Computed values

At the r2SCAN+rVV10 with HSE06 band edges level, the orthorhombic BiNbO4(010)/orthorhombic Ge2ON2(110) heterojunction (remark: this method missed its lab check) shows a conduction-band edge of BiNbO4 above that of Ge2ON2 of -0.31 eV.
According to r2SCAN+rVV10 with HSE06 band edges, the cubic PbSe(111)/hexagonal MoSe2(0001) heterojunction (remark: this method missed its lab check) has a conduction-band edge of PbSe above that of MoSe2 of -0.10 eV.
According to r2SCAN+rVV10 with HSE06 band edges, I-42d CuGaS2(110) on Fd-3m Si(110) (remark: not checked against measurements) has a conduction-band edge of CuGaS2 above that of Si of 0.42 eV.
At the r2SCAN+rVV10 with HSE06 band edges level, the eulytine-type Bi4Ge3O12(110)/orthorhombic YAlO3(100) heterojunction shows a conduction-band edge of Bi4Ge3O12 above that of YAlO3 of -2.90 eV.
At the r2SCAN+rVV10 with HSE06 band edges level, the hexagonal BN(0001)/rhombohedral GeSb2Te4(0001) heterojunction (remark: this method missed its lab check) shows a conduction-band edge of BN above that of GeSb2Te4 of 3.35 eV.
According to r2SCAN+rVV10 with HSE06 band edges, the α-GaF3(10-14)/cubic PbTe(100) heterojunction (remark: this method missed its lab check) has a conduction-band edge of GaF3 above that of PbTe of -0.58 eV.
According to r2SCAN+rVV10 with HSE06 band edges, the cubic Cu3TaSe4(110)/orthorhombic InBr(110) heterojunction (remark: this method missed its lab check) has a conduction-band edge of Cu3TaSe4 above that of InBr of 0.26 eV.
At the r2SCAN+rVV10 with HSE06 band edges level, Fm-3m MgSe(100) on Fm-3m PbS(100) (remark: this method missed its lab check) shows a conduction-band edge of MgSe above that of PbS of 1.52 eV.
According to r2SCAN+rVV10 with HSE06 band edges, the orthorhombic Pb3O4(110)/cubic Si(111) heterojunction (remark: this method missed its lab check) has a conduction-band edge of Pb3O4 above that of Si of -0.33 eV.
According to r2SCAN+rVV10 with HSE06 band edges, the cubic Bi4Si3O12(100)/hexagonal CdSe(11-20) heterojunction (remark: this method missed its lab check) has a conduction-band edge of Bi4Si3O12 above that of CdSe of 1.29 eV.
According to r2SCAN+rVV10 with HSE06 band edges, Fd-3m MgSc2S4(110) on Fm-3m PbSe(110) (remark: this method missed its lab check) has a conduction-band edge of MgSc2S4 above that of PbSe of 0.63 eV.
At the r2SCAN+rVV10 level, the tetragonal CuGaS2(110)/tetragonal Si3Ge(112) [diamond structure (110)] heterojunction (remark: not checked against measurements) shows a conduction-band edge of CuGaS2 above that of Si3Ge of 0.42 eV.
At the r2SCAN+rVV10 with HSE06 band edges level, the tetragonal Bi2O2Se(103)/cubic ZnS(110) heterojunction shows a conduction-band edge of Bi2O2Se above that of ZnS of -1.93 eV.
At the r2SCAN+rVV10 with HSE06 band edges level, the cubic PbTe(100)/cubic CaS(100) heterojunction (remark: this method missed its lab check) shows a conduction-band edge of PbTe above that of CaS of -2.03 eV.
At the r2SCAN+rVV10 with HSE06 band edges level, the cubic PbSe(111)/wurtzite-kesterite Ag2ZnSiS4(010) heterojunction (remark: this method missed its lab check) shows a conduction-band edge of PbSe above that of Ag2ZnSiS4 of -0.55 eV.
At the r2SCAN+rVV10 with HSE06 band edges level, Fm-3m PbS(100) on P21/c XeF3(11-1) (remark: this method missed its lab check) shows a conduction-band edge of PbS above that of XeF3 of -0.37 eV.
At the r2SCAN+rVV10 with HSE06 band edges level, the monoclinic La2Si2O7(011)/tetragonal BiOF(001) heterojunction (remark: this method missed its lab check) shows a conduction-band edge of La2Si2O7 above that of BiOF of 4.38 eV.
At the r2SCAN+rVV10 with HSE06 band edges level, the sillenite-type Bi12GeO20(100)/calcium ferrite-type SrIn2O4(001) heterojunction (remark: this method missed its lab check) shows a conduction-band edge of Bi12GeO20 above that of SrIn2O4 of 0.19 eV.
According to r2SCAN+rVV10 with HSE06 band edges, the orthorhombic SiSe2(110)/orthorhombic CsPbBr3(010) heterojunction (remark: this method missed its lab check) has a conduction-band edge of SiSe2 above that of CsPbBr3 of 0.48 eV.
At the r2SCAN+rVV10 with HSE06 band edges level, I-43d Bi4Si3O12(100) on 4H SiC(11-20) (remark: this method missed its lab check) shows a conduction-band edge of Bi4Si3O12 above that of SiC of -0.27 eV.
At the r2SCAN+rVV10 with HSE06 band edges level, the HfO2(001) (Pbca)/cubic Bi4Si3O12(100) heterojunction (remark: this method missed its lab check) shows a conduction-band edge of HfO2 above that of Bi4Si3O12 of 0.33 eV.
According to r2SCAN+rVV10 with HSE06 band edges, the cubic Bi4Si3O12(110)/tetragonal InGaP2(112) [zincblende (110)] heterojunction (remark: this method missed its lab check) has a conduction-band edge of Bi4Si3O12 above that of InGaP2 of 0.77 eV.
At the r2SCAN+rVV10 with HSE06 band edges level, the monoclinic Bi2Se3O10(100)/monoclinic ZnAs2(100) heterojunction (remark: this method missed its lab check) shows a conduction-band edge of Bi2Se3O10 above that of ZnAs2 of -0.87 eV.
At the r2SCAN+rVV10 with HSE06 band edges level, the tetragonal Pb2ZrTiO6(100) [perovskite (110)]/monoclinic SrBiO3(010) heterojunction (remark: this method missed its lab check) shows a conduction-band edge of Pb2ZrTiO6 above that of SrBiO3 of 1.29 eV.
According to r2SCAN+rVV10 with HSE06 band edges, the HfO2(010) (Pbca)/tetragonal BiOF(001) heterojunction (remark: this method missed its lab check) has a conduction-band edge of HfO2 above that of BiOF of 1.34 eV.
At the r2SCAN+rVV10 with dielectric-dependent hybrid r2SCAN band edges level, the tetragonal ZnSiAs2(101)/tetragonal AgGaS2(101) heterojunction (remark: this method missed its lab check) shows a conduction-band edge of ZnSiAs2 above that of AgGaS2 of -0.01 eV.
At the r2SCAN+rVV10 with HSE06 band edges level, the orthorhombic ZnSb(010)/rhombohedral KNdTe2(0001) heterojunction (remark: 4f levels left out; this method missed its lab check) shows a conduction-band edge of ZnSb above that of KNdTe2 of -1.66 eV.
According to r2SCAN+rVV10 with HSE06 band edges, the stannite-type Cu2CdGeTe4(001)/cubic CsPbCl3(100) heterojunction (remark: this method missed its lab check) has a conduction-band edge of Cu2CdGeTe4 above that of CsPbCl3 of -0.15 eV.
According to r2SCAN+rVV10 with HSE06 band edges, the tetragonal InPS4(100)/tetragonal Pb2ZrTiO6(110) [perovskite (100)] heterojunction (remark: this method missed its lab check) has a conduction-band edge of InPS4 above that of Pb2ZrTiO6 of -1.13 eV.
At the r2SCAN+rVV10 with HSE06 band edges level, the orthorhombic SrHfO3(010)/matlockite-type PbBrF(001) heterojunction shows a conduction-band edge of SrHfO3 above that of PbBrF of 4.05 eV.
At the r2SCAN+rVV10 with HSE06 band edges level, the rhombohedral TlBiS2(0001)/cubic Rb2PtCl6(111) heterojunction (remark: this method missed its lab check) shows a conduction-band edge of TlBiS2 above that of Rb2PtCl6 of -0.13 eV.
According to r2SCAN+rVV10 with HSE06 band edges, Fm-3m PbS(110) on Ia-3 Lu2O3(110) (remark: this method missed its lab check) has a conduction-band edge of PbS above that of Lu2O3 of -3.00 eV.